First-principles data

H2O(ads) → OH(ads) + H(ads) on Mo(110) at a F precoverage of 10.7 nm⁻², slab cell with a surface area of 1.12 nm² | optB88-vdW//rev-vdW-DF2 (remark: the same calculation in rev-vdW-DF2 missed its lab check on clean surfaces' barriers; the layer has a lower arrangement that the search missed; the barrier may be too high, as the path starts above the reactants' lowest state; any barrier to entering the layer is left out) | E_TS relative to the gas-phase reactant -0.02 eV